First-principles data

Within ωB97M-V/SMD//B3LYP-D4, the first transition state in the aqueous oxidation of the Si-Ge bond of Si(GeH3)2(OH)-GeH3 (a cluster model of SiGe) by H2O2 with HF (3 further explicit waters, etchant at 1 mol/L, its parts already together, multistep oxidation; at this point: Si-O forms and 2 H transfers) is found to have a Si-Ge Wiberg bond order (bond to the leaving group) of 0.97, an intrinsic atomic orbital charge on the central Si of 0.57 e, an intrinsic atomic orbital charge on the leaving Ge of 0.24 e and a Si-O Wiberg bond order (forming bond) of 0.12.
Within ωB97M-V/SMD//B3LYP-D4, the second intermediate in the aqueous oxidation of the Si-Ge bond of Si(OH)-Ge at a corner of a ten-atom cage cut from silicon and capped with H, as on a (111) face, with Si elsewhere (a cluster model of SiGe) by H2O2 (3 further explicit waters, etchant at 1 mol/L, multistep oxidation; at this point: adduct) is found to have a Si-Ge Wiberg bond order (bond to the leaving group) of 0.72, an intrinsic atomic orbital charge on the central Si of 0.72 e and an intrinsic atomic orbital charge on the leaving Ge of -0.06 e.